DFT results

We ran r2SCAN, from the optical spectrum on CrB-type AlHf and found that its free-carrier plasma energy is 4.82 eV.